crystal & space group & method & ρ [g/cm³] & energy above the lowest-energy combination of other phases [meV atom⁻¹] & atomization energy per atom [eV atom⁻¹] & measured \\
\hline
monoclinic ZrO2 & P21/c & r2SCAN & 5.78 & -364 & 7.53 & density 5.7 g/cm³ (monoclinic), cohesive energy 7.562 eV per atom (monoclinic, 0 K) \\
lithium tetrahydroberyllate (Li2BeH4) & No. 112 & r2SCAN & 0.43 & 92 & 2.59 & - \\
NiFeVO5 & C2/c & r2SCAN & 4.31 & 44 & 5.44 & - \\
C1 Cl1 Th1 & No. 164 & r2SCAN+rVV10 & 7.00 & 281 & 6.33 & - \\